First-principles data

compound, space group, method, "r2SCAN square-wire resistivity ρ (w = 8 nm, T = 300 K) [μΩ·cm]"
Pd-Pt-Bi compound PdPtBi2, "P-3m1, trigonal", r2SCAN, 23.4
Lu-Hg-In compound LuHgIn2, "P4/mmm, tetragonal", r2SCAN, 27.4